First-principles data

At the RPBE+D3 level, Al2CTe [R3m] (-2% uniaxial strain along [1-100]) shows a calculated band-gap energy of 0.0 eV.